r2SCAN+rVV10 gives AuYbSb (P63mc) a ΔH_f of -0.9 eV/atom.